## a 6-atom Ta cluster on monolayer WS2, lowest form found, unreacted with the surface
rev-vdW-DF2 results
remark: the same calculation in r2SCAN+rVV10 missed its lab check; the intact adatom is only metastable; rests on an intact structure that is metastable against reacting with the surface
energy gain per atom on clustering of isolated adatoms (positive if clustering is favourable): 3.49 eV
E_detach (one atom to an isolated adatom): 4.96 eV

## a 6-atom In cluster on monolayer 1T-PtSe2, lowest form found, unreacted with the surface
r²SCAN+rVV10 results
remark: this method missed its lab check
energy gain per atom on clustering of isolated adatoms (positive if clustering is favourable): 0.23 eV
E_detach (one atom to an isolated adatom): 0.48 eV
binding energy per atom relative to free atoms (positive = bound): 2.05 eV
energy required to break up into separate 4- and 2-atom clusters on the surface: 0.68 eV
energy required to break up into separate 3- and 3-atom clusters on the surface: 0.87 eV

## a 5-atom Re cluster on graphene, lowest form found, unreacted with the surface
PBEsol results
remark: the same calculation in r2SCAN+rVV10 missed its lab check
energy gain per atom on clustering of isolated adatoms (positive if clustering is favourable): 4.16 eV
E_detach (one atom to an isolated adatom): 5.59 eV

## Mg5/Ti(0001), lowest total energy among the structures sampled, no cluster-surface reaction
PBEsol results
remark: the same calculation in r2SCAN+rVV10 missed its lab check; a larger cell may hold a lower, longer shape; the program warned about an electronic state; the slab's magnetism may be an artefact
energy gain per atom on clustering of isolated adatoms (positive if clustering is favourable): 0.01 eV
E_detach (one atom to an isolated adatom): -0.07 eV
energy per atom above the bulk-metal reference: -0.43 eV
binding energy per atom relative to free atoms (positive = bound): 2.15 eV
energy required to break up into separate 3- and 2-atom clusters on the surface: -0.08 eV

## In_4 cluster on the clean TaC(100) surface, lowest total energy among the structures sampled, no cluster-surface reaction
PBEsol results
remark: the same calculation in r2SCAN+rVV10 missed its lab check
energy gain per atom on clustering of isolated adatoms (positive if clustering is favourable): 0.37 eV
E_detach (one atom to an isolated adatom): 0.62 eV
binding energy per atom relative to free atoms (positive = bound): 2.86 eV
energy required to break up into separate 2- and 2-atom clusters on the surface: 0.43 eV

## 5-atom Nb nanocluster on a single-layer 1T-HfS2 nanosheet, lowest total energy among the structures sampled, no cluster-surface reaction
r²SCAN+rVV10 results
remark: this method missed its lab check
energy gain per atom on clustering of isolated adatoms (positive if clustering is favourable): 0.36 eV
energy per atom above the bulk-metal reference: 1.94 eV
binding energy per atom relative to free atoms (positive = bound): 4.82 eV

## a 2-atom W cluster on hydroxylated monoclinic HfO2(-111), with 2.3 terminal OH and 2.3 bridging OH per nm², lowest form found, unreacted with the surface
rev-vdW-DF2 results
remark: the same calculation in r2SCAN+rVV10 missed its lab check; rests on an intact structure that is metastable against reacting with the surface
energy gain per atom on clustering of isolated adatoms (positive if clustering is favourable): 1.48 eV
E_detach (one atom to an isolated adatom): 2.96 eV
energy per atom above the bulk-metal reference: 4.57 eV
binding energy per atom relative to free atoms (positive = bound): 4.17 eV

## a 2-atom Zn cluster on a free monolayer of MoS2, with one top S in 16 missing, lowest form found, unreacted with the surface
HSE06+D3(BJ)//r²SCAN+rVV10 results
remark: the same calculation in r2SCAN+rVV10 missed its lab check; each separated part has a vacancy of its own; the flat form isn't level
energy gain per atom on clustering of isolated adatoms (positive if clustering is favourable): -0.22 eV
E_detach (one atom to an isolated adatom): -0.45 eV

## 2-atom Bi nanocluster on a single-layer 1T-SnS2 nanosheet, lowest total energy among the structures sampled, no cluster-surface reaction
HSE06+D3(BJ)//r²SCAN+rVV10 results
remark: the same calculation in r2SCAN+rVV10 missed its lab check; the intact adatom is only metastable
energy gain per atom on clustering of isolated adatoms (positive if clustering is favourable): 0.77 eV
E_detach (one atom to an isolated adatom): 1.54 eV

## Au_3 cluster on the clean RuAl(110) surface, lowest total energy among the structures sampled, no cluster-surface reaction
r²SCAN+rVV10 results
remark: this method missed its lab check; the program warned about an electronic state; the slab's magnetism may be an artefact
energy gain per atom on clustering of isolated adatoms (positive if clustering is favourable): 0.12 eV
E_detach (one atom to an isolated adatom): 0.27 eV
energy per atom above the bulk-metal reference: 0.02 eV
binding energy per atom relative to free atoms (positive = bound): 3.80 eV

## a 3-atom Al cluster on Si(111), with one H on each top Si atom, lowest form found, unreacted with the surface
PBEsol results
remark: the same calculation in r2SCAN+rVV10 missed its lab check; the intact adatom is only metastable; rests on an intact structure that is metastable against reacting with the surface; the flat form may be barely stable, or a saddle; the flat form isn't level
energy gain per atom on clustering of isolated adatoms (positive if clustering is favourable): 0.52 eV
E_detach (one atom to an isolated adatom): 0.84 eV

## 3-atom Zn cluster supported on H-covered Ru(0001) (one full layer of H, all in fcc hollows), lowest total energy among the structures sampled, no cluster-surface reaction
r²SCAN+rVV10 results
remark: this method missed its lab check
energy gain per atom on clustering of isolated adatoms (positive if clustering is favourable): 0.48 eV
E_detach (one atom to an isolated adatom): 0.74 eV
energy per atom above the bulk-metal reference: 0.51 eV
binding energy per atom relative to free atoms (positive = bound): 1.18 eV

## Nb4/Al(111), lowest total energy among the structures sampled, no cluster-surface reaction
RPBE results
remark: the same calculation in r2SCAN+rVV10 missed its lab check; rests on an intact structure that is metastable against reacting with the surface
energy gain per atom on clustering of isolated adatoms (positive if clustering is favourable): 1.40 eV
E_detach (one atom to an isolated adatom): 1.44 eV
energy per atom above the bulk-metal reference: 1.39 eV
binding energy per atom relative to free atoms (positive = bound): 5.00 eV

## 2-atom gold nucleus on the surface of monolayer MoSe2, lowest total energy among the structures sampled, no cluster-surface reaction
PBEsol results
remark: the same calculation in r2SCAN+rVV10 missed its lab check
energy gain per atom on clustering of isolated adatoms (positive if clustering is favourable): 0.87 eV
E_detach (one atom to an isolated adatom): 1.74 eV
energy per atom above the bulk-metal reference: 1.76 eV
binding energy per atom relative to free atoms (positive = bound): 1.98 eV

## Cu_3/α-cristobalite SiO2(101) with 4.9 single Si–OH groups per nm², lowest total energy among the structures sampled, no cluster-surface reaction
r²SCAN+rVV10 results
remark: this method missed its lab check; may include a change of the surface itself; the intact adatom is only metastable
energy gain per atom on clustering of isolated adatoms (positive if clustering is favourable): 1.16 eV
E_detach (one atom to an isolated adatom): 1.32 eV

## Pt_n cluster (n = 5) on a clean wurtzite ZnO(10-10) slab, lowest total energy among the structures sampled, no cluster-surface reaction
r²SCAN+rVV10 results
remark: this method missed its lab check; the intact adatom is only metastable
energy gain per atom on clustering of isolated adatoms (positive if clustering is favourable): 1.38 eV

## a 2-atom Nb cluster on monolayer MoTe2, lowest form found, unreacted with the surface
HSE06+D3(BJ)//r²SCAN+rVV10 results
remark: the same calculation in r2SCAN+rVV10 missed its lab check; rests on an intact structure that is metastable against reacting with the surface; the flat form isn't level
energy gain per atom on clustering of isolated adatoms (positive if clustering is favourable): 0.66 eV
E_detach (one atom to an isolated adatom): 1.33 eV
binding energy per atom relative to free atoms (positive = bound): 3.14 eV

## 3-atom Re cluster on clean Ge(100), p(2×2) asymmetric-dimer reconstruction, lowest-energy motif found, surface reactions not excluded
rev-vdW-DF2 results
remark: the same calculation in r2SCAN+rVV10 missed its lab check; an atom lies within the surface; may include a change of the surface itself; the lowest form lies wholly beneath the top layer; it reacts with the surface, and a lower structure may well be missing
energy gain per atom on clustering of isolated adatoms (positive if clustering is favourable): 0.31 eV

## adsorbed 2-atom Co cluster on the clean hexagonal La2O3 (0001) facet, lowest total energy among the structures sampled, no cluster-surface reaction
PBEsol results
remark: the same calculation in r2SCAN+rVV10 missed its lab check
energy gain per atom on clustering of isolated adatoms (positive if clustering is favourable): 1.33 eV
E_detach (one atom to an isolated adatom): 2.66 eV
energy per atom above the bulk-metal reference: 2.76 eV
binding energy per atom relative to free atoms (positive = bound): 3.06 eV

## 5-atom Zn cluster on TiN(111) terminated by a complete F layer at the positions of the next N layer, lowest total energy among the structures sampled, no cluster-surface reaction
RPBE results
remark: the same calculation in r2SCAN+rVV10 missed its lab check; a larger cell may hold a lower, longer shape; an idealized termination
energy gain per atom on clustering of isolated adatoms (positive if clustering is favourable): 0.09 eV
E_detach (one atom to an isolated adatom): 0.09 eV
energy per atom above the bulk-metal reference: 0.62 eV
binding energy per atom relative to free atoms (positive = bound): 0.12 eV
energy required to break up into separate 3- and 2-atom clusters on the surface: 0.44 eV

## 6-atom W cluster on the clean TiSi2 (C54) (001) surface, lowest total energy among the structures sampled, no cluster-surface reaction
RPBE results
remark: the same calculation in r2SCAN+rVV10 missed its lab check; rests on an intact structure that is metastable against reacting with the surface; the thin slab distorts; the surface is metastable, as it has a lower form
energy gain per atom on clustering of isolated adatoms (positive if clustering is favourable): 1.34 eV
E_detach (one atom to an isolated adatom): 1.36 eV
energy per atom above the bulk-metal reference: 1.56 eV
binding energy per atom relative to free atoms (positive = bound): 6.09 eV
energy required to break up into separate 4- and 2-atom clusters on the surface: 1.66 eV
energy required to break up into separate 3- and 3-atom clusters on the surface: 1.97 eV

## adsorbed titanium cluster of 3 atoms on clean distorted cubic TaN(100), lowest total energy among the structures sampled, no cluster-surface reaction
r²SCAN+rVV10 results
remark: this method missed its lab check; the intact adatom is only metastable; rests on an intact structure that is metastable against reacting with the surface; the slab's magnetism may be an artefact; a soft, vacancy-free slab, unlike the real crystal
energy gain per atom on clustering of isolated adatoms (positive if clustering is favourable): 0.56 eV
E_detach (one atom to an isolated adatom): 0.80 eV

## a 4-atom Ni cluster on bare RuO2(110), lowest form found, unreacted with the surface
PBEsol results
remark: the same calculation in r2SCAN+rVV10 missed its lab check; includes a change of the slab's own moment; the program warned about an electronic state; the slab's magnetism may be an artefact
energy gain per atom on clustering of isolated adatoms (positive if clustering is favourable): 0.68 eV

## Nb6/Mo(110), lowest total energy among the structures sampled, no cluster-surface reaction
RPBE results
remark: the same calculation in r2SCAN+rVV10 missed its lab check
energy gain per atom on clustering of isolated adatoms (positive if clustering is favourable): 0.55 eV
E_detach (one atom to an isolated adatom): 0.89 eV
energy per atom above the bulk-metal reference: 0.14 eV
binding energy per atom relative to free atoms (positive = bound): 6.24 eV
energy required to break up into separate 4- and 2-atom clusters on the surface: 0.73 eV
energy required to break up into separate 3- and 3-atom clusters on the surface: 0.96 eV